First-principles data

SrAuCuGe₂ (I4̄m2, no. 119), +2.25% biaxial strain in the (001) plane by PET-OMat-S (machine-learned potential) => strain energy per atom 5.506 meV/atom, mean in-plane stress σ∥ (positive = tensile) 1.699 GPa
SnSiGe2 (P-4m2), -2.25% biaxial strain in the (001) plane, other dimensions held by SCAN => strain energy per atom 13.37 meV/atom, mean in-plane stress σ∥ (positive = tensile) -3.991 GPa
CrB-type nickel monoboride, +4.5% shear strain between [010] and [100] by MACE-MPA-0 (machine-learned potential) => strain energy per atom 6.210 meV/atom, stress in shear 5.548 GPa
L12 Pd₃Sn, +3.6% biaxial strain in the (001) plane by DFT-r2SCAN => strain energy per atom 23.26 meV/atom, mean in-plane stress σ∥ (positive = tensile) 5.953 GPa
scheelite-type zirconium orthogermanate, +0.75% biaxial strain in the (001) plane by DFT-PBEsol => strain energy per atom 1.674 meV/atom, mean in-plane stress σ∥ (positive = tensile) 3.407 GPa
Sr2AlAsO6 (Fm-3m), +2% uniaxial strain along [111] by PET-OMat-S (machine-learned potential) => strain energy per atom 4.575 meV/atom, σ (uniaxial, tension positive) 6.516 GPa
Cs₂GeP₂ (Ibam, no. 72), -2.4% biaxial strain in the (100) plane by PET-MAD-S 1.6 (machine-learned potential) => strain energy per atom 6.993 meV/atom, mean in-plane stress σ∥ (positive = tensile) -1.410 GPa
Zr₂Pt₂GaSb (I4̄2d, no. 122), +2.4% uniaxial strain along [110], other dimensions held by DFT-PBEsol => strain energy per atom 8.411 meV/atom, σ (uniaxial, tension positive) 5.411 GPa
Ir₅Pt (Cmmm, no. 65), +2% biaxial strain in the (001) plane by PET-MAD-S 1.6 (machine-learned potential) => strain energy per atom 16.87 meV/atom, mean in-plane stress σ∥ (positive = tensile) 9.101 GPa
Pb5SnTe6 (C2/m), +1.5% biaxial strain in the (100) plane by GFN1-xTB (tight binding) => strain energy per atom 3.191 meV/atom, mean in-plane stress σ∥ (positive = tensile) 1.173 GPa
In₅As₄Sb (I4̄m2, no. 119), +1.6% uniaxial strain along [001] by SOGGA => strain energy per atom 1.026 meV/atom, σ (uniaxial, tension positive) 0.724 GPa
MgCd3S3Se (P3m1), -2.4% biaxial strain in the (0001) plane by DFT-r2SCAN => strain energy per atom 8.566 meV/atom, mean in-plane stress σ∥ (positive = tensile) -2.274 GPa
Ag₂Al₂STeSe₂ (C2, no. 5), -0.5% biaxial strain in the (001) plane by DFT-r2SCAN => strain energy per atom 0.263 meV/atom, mean in-plane stress σ∥ (positive = tensile) -0.342 GPa
LiHg₂AlSe₄ (I4̄, no. 82), +1% biaxial strain in the (110) plane by DFT-PBEsol => strain energy per atom 1.227 meV/atom, mean in-plane stress σ∥ (positive = tensile) 0.768 GPa
Te₂SeSO₈ (Cm, no. 8), +3% biaxial strain in the (010) plane by DFT-PBEsol => strain energy per atom 4.218 meV/atom, mean in-plane stress σ∥ (positive = tensile) 1.356 GPa
CoB (Pnma), -1.6% biaxial strain in the (001) plane by MACE-MPA-0 (machine-learned potential) => strain energy per atom 6.047 meV/atom, mean in-plane stress σ∥ (positive = tensile) -7.907 GPa
GaAl₃P₃Sb (Cm, no. 8), -2% uniaxial strain along [010] by GFN1-xTB (tight binding) => strain energy per atom 2.795 meV/atom, σ (uniaxial, tension positive) -2.030 GPa
distrontium stannate (Cmce, no. 64), -3% biaxial strain in the (100) plane by r²SCAN+D3(BJ) => strain energy per atom 22.65 meV/atom, mean in-plane stress σ∥ (positive = tensile) -8.573 GPa
HfSnS₄ (P3̄m1, no. 164), +0.5% biaxial strain in the (0001) plane by DFT (LDA) => strain energy per atom 0.479 meV/atom, mean in-plane stress σ∥ (positive = tensile) 0.821 GPa
n = 3 Ruddlesden–Popper Sr₄Ti₃O₁₀, +0.5% biaxial strain in the (001) plane by DFT-r2SCAN => strain energy per atom 0.645 meV/atom, mean in-plane stress σ∥ (positive = tensile) 1.621 GPa
Ba₂WO₅ (Pnma, no. 62), +3% uniaxial strain along [001] by DFT-PBEsol => strain energy per atom 4.933 meV/atom, σ (uniaxial, tension positive) 3.471 GPa
strontium aluminum niobate (Fm3̄m, no. 225), +3% biaxial strain in the (111) plane, other dimensions held by PET-OMAD-S (machine-learned potential) => strain energy per atom 25.71 meV/atom, mean in-plane stress σ∥ (positive = tensile) 10.99 GPa
manganese monotelluride (Cmc2₁, no. 36), -2.4% biaxial strain in the (100) plane by SevenNet-0+D3(BJ) (machine-learned potential) (remark: doubtful) => strain energy per atom 4.231 meV/atom, mean in-plane stress σ∥ (positive = tensile) -0.774 GPa
LiYS₂ (I4₁/amd, no. 141), +0.8% biaxial strain in the (001) plane by SevenNet-l3i5 (machine-learned potential) => strain energy per atom 1.292 meV/atom, mean in-plane stress σ∥ (positive = tensile) 1.224 GPa
BaMgAlSn₂ (I4̄m2, no. 119), +1.5% shear strain between [001] and [100] by PET-MAD-S 1.6 (machine-learned potential) => strain energy per atom 0.338 meV/atom, stress in shear 0.262 GPa
InAl₃Sb₂As₂ (Cm, no. 8), -0.8% biaxial strain in the (010) plane by r²SCAN+D4 => strain energy per atom 1.380 meV/atom, mean in-plane stress σ∥ (positive = tensile) -1.026 GPa
Mo₂IrRh (P4/mmm, no. 123), +2.4% biaxial strain in the (001) plane, other dimensions held by MACE-MPA-0 (machine-learned potential) => strain energy per atom 35.02 meV/atom, mean in-plane stress σ∥ (positive = tensile) 14.79 GPa
Cs₂NaInI₄ (P2/m, no. 10), +2% biaxial strain in the (001) plane by DFT (LDA) => strain energy per atom 1.518 meV/atom, mean in-plane stress σ∥ (positive = tensile) 0.276 GPa
Zn₄SeSPo₂ (I4̄, no. 82), +3% uniaxial strain along [110] by GAM => strain energy per atom 3.630 meV/atom, σ (uniaxial, tension positive) 1.418 GPa
CsKLi₂ZrSe₄ (P2, no. 3), -3% uniaxial strain along [100], other dimensions held by DFT-r2SCAN => strain energy per atom 3.393 meV/atom, σ (uniaxial, tension positive) -1.204 GPa
Sc₃S₂ (R3̄m, no. 166), +4.5% shear strain between [11-20] and [0001] by PET-OMat-S (machine-learned potential) => strain energy per atom 6.333 meV/atom, stress in shear 2.259 GPa
LiIrSe2 (R-3m), -3% biaxial strain in the (11-20) plane by DFT (LDA) => strain energy per atom 11.71 meV/atom, mean in-plane stress σ∥ (positive = tensile) -3.793 GPa